Computed values

LDA run on B4C2SSe, ultrathin sheet (remark: doubtful: the cell and its end members may not have kept one structure) finished: energy of mixing from B2CSe and B2CS as such sheets = -6.560 meV/atom
GGA-PBEsol run on B6C3SSe2, ultrathin sheet (remark: doubtful: the cell and its end members may not have kept one structure) finished: energy of mixing from B2CSe and B2CS as such sheets = -11.03 meV/atom